DFT results

crystal, symmetry, method, interband part of Im ε(ω) at a photon energy of 3 eV, interband part of Im ε(ω) at a photon energy of 5 eV
BaAgAu₁₀ intermetallic, Pmmm, DFT (r2SCAN), 8.4, 4.9